Calculated properties

Ca3O4Sr (space group Cmmm) was studied in DFT-r2SCAN, where its formation enthalpy equals -3.13 eV/atom.
Ge2SeS (space group R3m) was studied in r2SCAN+rVV10, where its bulk elastic modulus equals 40 GPa.
AgBi2Y6 (space group P-62m) was studied in DFT-r2SCAN, where its mass per unit volume equals 6.67 g/cm3, its decomposition energy ΔEd (compound minus competing phases) equals -1 meV/atom, its cohesive energy of the solid equals 4.16 eV/atom and its DOS at EF equals 0.58 per eV per atom.
Li4Zn2GaSbSe2S6 (space group C2) was studied in DFT-r2SCAN, where its calculated energy gap equals 1.55 eV.
Al2BiSb (space group I-42d) was studied in a fit to the RPA's screening (on r2SCAN's bands), where its range-separation parameter equals 1.11 Å⁻¹.
Within DFT-r2SCAN, Ga14N16RuSi (space group Cm) is found to have a bulk elastic modulus of 195 GPa.
Within DFT-r2SCAN, Al2GeNi4Zn (space group I4/mmm) is found to have an average volume per atom of 11.8 Å3/atom.
The (11-22) surface of Sr2La3Ge3 (space group P63/mcm) was studied in DFT-r2SCAN, where its vacuum work function equals 2.93 eV.